First-principles data

| compound | case | functional | remark | H-N distance at the transition state (a bond that the reaction forms) [Å] | Sn-O distance at the transition state (a bond that the reaction forms) [Å] | O-H distance at the transition state (a bond that the reaction breaks) [Å] | Sn-N distance at the transition state (a bond that the reaction breaks) [Å] | lower bound on the transition state's imaginary frequency [cm-1] |
|---|---|---|---|---|---|---|---|---|
| α-cristobalite SiO2(101) with 4.9 single silanols per nm² | reaction Ga-O-H* + Sn(NMe2)4 → Ga-O-Sn(NMe2)3* + HNMe2 (next cycle's ligand exchange; following O-H* + GaMe3 → O-GaMe2* + CH4 and then O-GaMe2* + H2O → O-GaMe(OH)* + CH4 and then O-GaMe(OH)* + H2O → O-Ga(OH)2* + CH4; the grafted Ga is bonded to one O and one OH of the surface), 1.63 nm² cell | r2SCAN+rVV10 | the starting surface has a lower form | 1.33 | 2.29 | 1.21 | 2.16 | 1013 |